First-principles data

compound; symmetry; functional; result
KNb₃O₆(TeO₃)₂; #57; DFT-HSE06; "computed minimum vertical gap between the valence and conduction bands 3.95 eV; bandgap calculated with spin–orbit coupling (SOC) 3.86 eV; computed direct gap Eg,dir with spin-orbit coupling included 3.94 eV"
Sr4HfO6; R-3c; DFT-r2SCAN; "5d orbital population per Hf atom (occupied states) 1.8; band center ε_5d − E_VBM of occupied Hf states -2.31 eV; 2p orbital population per O atom (occupied states) 5.2; band center ε_2p − E_VBM of occupied O states -1.27 eV"
In₃Te₂Se₂; #12; r2SCAN+rVV10; "normalized first moment of the occupied Te 5p projected density of states about EF -2.71 eV; 4p orbital population per Se atom (occupied states) 4.5; normalized first moment of the occupied Se 4p projected density of states about EF -3.32 eV"
Pd₃AuTe₈; #12; r2SCAN+rVV10; bandgap calculated with spin–orbit coupling (SOC) 0.00 eV
HfNbMo; Imma; DFT-r2SCAN; D(EF) 0.92 per eV per atom
IrPd₃Pt₁₂; #123; DFT-r2SCAN; "Ir–Pt nearest-neighbor distance 2.75 Å; NN Pt–Pt separation 2.75 Å; Pd–Pt nearest-neighbor distance 2.77 Å"
YRh₂P; #63; DFT-r2SCAN; "plasma energy ħω_p 3.55 eV; root-mean-square Fermi velocity 4.57 ×10⁵ m/s; ρ0λ product 19.4 ×10⁻¹⁶ Ω m²; lowest plasma frequency ωp 2.87 eV; maximum Drude plasma frequency 4.23 eV; resistivity–mean free path product along the best axis 14.4 ×10⁻¹⁶ Ω m²"
K₂YbMgBi₂; #115; DFT-HSE06; computed band gap Eg 1.11 eV
NiPtGa; #194; DFT-r2SCAN; "Re εr at 633 nm wavelength -1.9; ε″(633 nm) 23"
SrAgSn₂; #63; DFT-r2SCAN; "spectral reflectance R(λ) at 450 nm 46 %; spectral reflectance R(λ) at 550 nm 45 %; spectral reflectance R(λ) at 633 nm 47 %; spectral reflectance R(λ) at 650 nm 47 %"
Ba₂SrCaSb₂O; #71; r2SCAN + spin-orbit coupling; "magnitude of the valence-band spin splitting 0.00 meV; valence-band linear Rashba/Dresselhaus spin-splitting coefficient 0.00 eV Å; conduction band spin-splitting energy 0.00 meV; CB spin-splitting coefficient α 0.00 eV Å"
SrPdPtIn₅; #44; DFT-r2SCAN; bulk modulus B0 69 GPa
Co₃Al₂Si; #123; DFT-r2SCAN; "Im ε_inter at ħω = 3 eV 12; Im ε_inter at ħω = 5 eV 9.3"
CsSmCdTe3; Cmcm; r2SCAN+rVV10; average electron effective mass 0.58 m_0
YTiSi₂O₇; #5; DFT-HSE06; computed minimum vertical gap between the valence and conduction bands 3.34 eV
Ca₂AuZnN; #11; DFT-r2SCAN; D(EF) 0.35 per eV per atom
Ba₃Al₅; #194; DFT-r2SCAN; "free-carrier plasma energy without interband screening 2.51 eV; smallest principal Drude plasma energy ħω_p 2.37 eV; energy of the lowest-lying plasmon 10.35 eV; solar absorptance of an opaque sample 46 %; fraction of daylight transmitted by a 10-nm-thick film 25 %; width of the photon-energy range with hyperbolic dispersion 0.00 eV"
Li₃Pa₂TiSe₆; #12; DFT-r2SCAN; E_form -1.49 eV atom⁻¹
MnAu3Zn2; P4/mmm; r2SCAN + spin-orbit coupling; "MAE per unit volume -1.91 MJ/m³; E_MCA -1.1 meV per magnetic atom; spin-only saturation magnetization μ₀M_s 0.54 T"
ScNi4Zn; F-43m; DFT-r2SCAN; "Vzz(Sc) 0.00 ×10²¹ V/m²; Vzz(Ni) -2.47 ×10²¹ V/m²; asymmetry parameter of the electric field gradient at Ni 0.00; size of the Ni NMR quadrupolar coupling CQ 9.69 MHz; highest nuclear quadrupole resonance frequency of nickel 4.84 MHz; Vzz(Zn) 0.00 ×10²¹ V/m²"
Rb₂PtHgH₆; #164; r2SCAN+rVV10 shifted to the HSE06 gap; "n∞ 1.77; high-frequency relative permittivity 3.13; refractive index n (λ = 589 nm) 1.83; optical anisotropy Δn in the long-wavelength limit 0.061; optical anisotropy Δn (589 nm) 0.077; Abbe no. 18"
La₂₁Fe₈Si₇C₁₂; #225; DFT-r2SCAN; "Fe–C nearest-neighbor distance 1.89 Å; La–C nearest-neighbor distance 2.60 Å; La–Si nearest-neighbor distance 3.25 Å"
FeTaNbO₆; #102; r2SCAN+U; "electron density-of-states effective mass 2.3 m_0; effective density of states for electrons at room temperature 8.5e+19 cm^-3; energy distance to the next-lowest conduction band with the same spin orientation 0.05 eV; mh* 23 m_0; mdh* 26 m_0; effective density of states at the valence band edge at room temperature 3.3e+21 cm^-3"
ScMgRhPt; #216; DFT-r2SCAN; "electronic density of states N(EF) with SO coupling 0.27 per eV per atom; binding energy per atom relative to free atoms (SOC included) 5.03 eV atom⁻¹"
Fe₂NiAu; #99; DFT-r2SCAN; "Js 1.46 T; Fermi-level spin polarization -54 %"
RbMnOsO6; P312; r2SCAN shifted to the HSE06 gap; "n∞ 2.32; high-frequency relative permittivity 5.37; refractive index n (λ = 589 nm) 2.53; optical anisotropy Δn in the long-wavelength limit 0.361; optical anisotropy Δn (589 nm) 0.524; direct absorption onset at α = 1 μm⁻¹ 1.81 eV"
Rh₅Zn; #12; DFT-r2SCAN; "Vzz(Zn) -0.42 ×10²¹ V/m²; asymmetry parameter of the electric field gradient at Zn 0.12; size of the Zn NMR quadrupolar coupling CQ 1.25 MHz; highest nuclear quadrupole resonance frequency of zinc 0.374 MHz"
AgIr3O9; P21/m; DFT-r2SCAN; "mean Ag Bader volume 15.1 Å³; mean Ir Bader volume 11.1 Å³; mean O Bader volume 11.3 Å³"
NaSr₂InCl₈; #10; r2SCAN+rVV10; average electron effective mass 1.00 m_0
CaCu5-type LaCu₅; -; DFT-r2SCAN; "free-carrier plasma energy without interband screening 5.10 eV; smallest principal Drude plasma energy ħω_p 4.08 eV; energy of the lowest-lying plasmon 8.36 eV; −ε1/ε2 at 633 nm 0.69; solar absorptance of an opaque sample 33 %; fraction of daylight transmitted by a 10-nm-thick film 40 %"
Y₁₀Sn₄C₃; #139; DFT-r2SCAN; "wavelength at the reflectance minimum 400 nm; reflectivity at the dip 37 %"
ScMg₄Ag₅; #123; DFT-r2SCAN; "CIELAB lightness L* 84; a* 1; yellowness (b*) -4; C* value in CIELAB color space 4"